Simulation summary

Crystal; Space group; Case; Method; Remark; Result
Cd2I3Cl; R-3m; neutral Cd interstitial, 24-atom cell; r²SCAN+D3(BJ); -; "calculated largest gap near EF 1.325 eV; calculated energy separation between the highest filled and lowest empty states 0.000 eV"
Mg2Ag5; No. 12; -; EAM (force field); without LO-TO splitting; top zone-centre optical mode 304 cm⁻¹